DFT results

1. wurtzite AlN, complex of a B substitutional on Al and an Al monovacancy, C1 geometry, q = 0: HSE06 at r²SCAN's lattice (remark: the ground state's spin is unsure) length of the shortest B–N bond at the defect center 1.593 Å
2. alpha-GaN, complex of a B substitutional on Ga and a Ga self-interstitial, Cs geometry, charge q = +1: HSE06 at r²SCAN's lattice B–N bond length at the defect 1.268 Å